DFT results

According to hybrid DFT (HSE06), Na2Ni3S4 in Fmmm has a theoretical least direct gap of 1.97 eV.
According to hybrid DFT (HSE06), CsMoAsO6 in Ima2 has a theoretical least direct gap of 3.50 eV.
According to hybrid DFT (HSE06), Rb2Ca2SbAs in P4mm has a theoretical least direct gap of 2.17 eV.
At the hybrid DFT (HSE06) level, PbBrCl in P4/nmm shows a theoretical least direct gap of 4.40 eV.
At the hybrid DFT (HSE06) level, AuCrTeSe in R3m shows a theoretical least direct gap of 1.77 eV and a density of 7.40 g/cm³.
According to hybrid DFT (HSE06), LaOS in Cmce has a theoretical least direct gap of 3.07 eV.
According to HSE06+D3, PbSnI4 in C2/m has a theoretical least direct gap of 2.47 eV, a theoretical band gap with spin-orbit coupling of 1.91 eV, a density of 5.79 g/cm³ and an energy above competing phases of 7 meV/atom.
According to hybrid DFT (HSE06), Cs2S2O6 in P63mc has a theoretical least direct gap of 7.05 eV.
According to hybrid DFT (HSE06), HgCl2 in Pnma has a theoretical least direct gap of 4.11 eV. Experimentally, it has a band gap of 4.4 eV.
At the hybrid DFT (HSE06) level, ordered InTe0.25Se0.75 in P3m1 shows a theoretical least direct gap of 0.98 eV.
At the hybrid DFT (HSE06) level, Zn7O6Cl2 in P-4m2 shows a theoretical least direct gap of 2.45 eV.
According to hybrid DFT (HSE06), zircon-type NdVO4 (remark: 4f levels left out) has a theoretical least direct gap of 4.52 eV. Experiment gives it an optical gap of 3.72 eV (zircon, single crystal, 298 K, direct, from Urbach-edge fit, optical absorption).
At the hybrid DFT (HSE06) level, LiZnAlO3 in C2/m shows a theoretical least direct gap of 5.79 eV and a density of 4.73 g/cm³.
According to hybrid DFT (HSE06), LiSbS2 in P21/m has a theoretical least direct gap of 1.04 eV.
At the hybrid DFT (HSE06) level, SbTeI in R3m shows a theoretical least direct gap of 1.26 eV.
According to hybrid DFT (HSE06), KNa2Cu3Sb2 in R-3m has a theoretical least direct gap of 1.19 eV.